Computed values

| compound | system | method | remark | result |
|---|---|---|---|---|
| clean TiN (100) facet | (1,3-cyclohexadiene)(p-cymene)ruthenium adsorbed on a full inhibitor layer of aniline (bound by aniline → C6H6N* + ½ H2; 4.5 per nm²), lateral cell area 1.78 nm², under 10 Pa of gas | transition-state theory on rev-vdW-DF2//r²SCAN+rVV10 | not checked against measurements; with estimated vibrations | log10 θeq of the intact molecule at 250 °C, neglecting reactions -10.6 |
| clean (0001) facet of Ru | H2O adsorbed on a full inhibitor layer of diethyl sulfide (bound by Et2S → C2H5S* + C2H5*; 2.5 per nm²), lateral cell area 1.57 nm², under 10 Pa of gas | transition-state theory on optB88-vdW//r²SCAN+rVV10 | r2SCAN+rVV10 missed its lab check on layers' densities and losses; the reference surface relaxed to a lower form | log10 θeq of the intact molecule at 250 °C, neglecting reactions -9.0 |
| hydroxylated m-HfO2(-111) (2.3 terminal OH/nm², 2.3 bridging OH/nm²) | bis(cyclopentadienyl)ruthenium adsorbed, in-plane cell area 1.31 nm² | ωB97M-V//r²SCAN+rVV10 | not checked against measurements; the reference surface relaxed to a lower form | molecular adsorption energy (negative if bound) -0.91 eV |
| clean (110) facet of W | reaction MoCl5 → MoCl4* + Cl* at a full inhibitor layer of (3-aminopropyl)triethoxysilane (bound by APTES → SiC7H18NO2* + C2H5O*; 1.3 per nm²), lateral cell area 1.48 nm², under 10 Pa of gas | transition-state theory on optB88-vdW//r²SCAN+rVV10 | not checked against measurements; from a constrained structure, not a true saddle; the reference layer relaxed to a lower form; with estimated vibrations | log10 of the reaction probability per impingement at T = 400 °C 0.0 |
| a-SiO2 slab with 4.1 surface OH per nm² | reaction O-H* + RuCpEt(CO)2 → O-RuEt(CO)2* + CpH (RuCpEt(CO)2 = dicarbonyl(cyclopentadienyl)(ethyl)ruthenium) at a full inhibitor layer of bis(dimethylamino)dimethylsilane (bound by SiMe2(NMe2)2 + H* → SiC4H12N* + C2H7N; 2.1 per nm²), in-plane cell area 1.45 nm² | r²SCAN+rVV10 | not checked against measurements; one patch of a glass that a learned potential made; the slab has a lower form | reaction energy from the separated reactants to the adsorbed products 1.52 eV |
| clean (111) facet of Cu | reaction HfCp2Me2 → Hf(C5H5)2Me* + Me* (HfCp2Me2 = bis(cyclopentadienyl)dimethylhafnium) at a full inhibitor layer of butanethiol (bound by BuSH → C4H9S* + ½ H2; 6.1 per nm²), less one molecule per cell,, lateral cell area 1.48 nm², under 10 Pa of gas | transition-state theory on rev-vdW-DF2//r²SCAN+rVV10 | not checked against measurements; from a constrained structure, not a true saddle; with estimated vibrations | log k (base 10, k in s⁻¹) for the surface reaction from the adsorbed state at 250 °C -26.7 |